{"formula": "Ca6BiPbN2", "sg": "Fm-3m", "xc": "DFT (PBEsol)", "Voigt-Reuss-Hill Poisson ratio ν_VRH": 0.198, "longitudinal sound speed in the polycrystalline material [km/s]": 4.815, "S-wave velocity of the polycrystalline material [km/s]": 2.955, "elastic-constant Debye temperature TD [K]": 342.3}
{"formula": "galena (lead(II) sulfide)", "sg": "Fm-3m", "observed": "Poisson's ratio = 0.28 (300 K, ultrasonic pulse-echo), longitudinal speed of sound = 3460 m/s (NaCl type), transverse speed of sound = 1900 m/s (300 K, ultrasonic pulse-echo), Debye temperature = 227 K (cubic, single crystal)", "xc": "r2SCAN meta-GGA", "Voigt-Reuss-Hill Poisson ratio ν_VRH": 0.266, "longitudinal sound speed in the polycrystalline material [km/s]": 3.687, "S-wave velocity of the polycrystalline material [km/s]": 2.083, "elastic-constant Debye temperature TD [K]": 231.0}